DFT results

According to r2SCAN meta-GGA, La2RuCuC in P4/mmm has a formation energy of -0.22 eV per atom.
According to r2SCAN meta-GGA, SrIn6Sn in Cmmm has a formation energy of -0.17 eV per atom.
At the r2SCAN+rVV10 level, TiSbO3Cl in C2/m shows a formation energy of -2.33 eV per atom.
At the r2SCAN meta-GGA level, La14MgBi in P4/mmm shows a formation energy of -0.16 eV per atom.
At the r2SCAN meta-GGA level, AlCr2VS6 in R3 shows a formation energy of -1.10 eV per atom.
According to r2SCAN+rVV10, TbErSe2Br2 in Pmm2 has a formation energy of -2.17 eV per atom.
According to r2SCAN meta-GGA, La6Mg5Al in Cmmm has a formation energy of -0.17 eV per atom.
At the r2SCAN meta-GGA level, La3Rh7Ge2 in R-3m shows a formation energy of -0.78 eV per atom.
At the r2SCAN meta-GGA level, Ta2Mo in Cmcm shows a formation energy of -0.15 eV per atom.
According to r2SCAN+U, Cu(BF4)F in P4/n has a formation energy of -2.56 eV per atom.
At the r2SCAN meta-GGA level, Zr6PtP2 in P-62m shows a formation energy of -1.01 eV per atom.
According to r2SCAN meta-GGA, Co2RhPt3 in Cmmm has a formation energy of -0.11 eV per atom.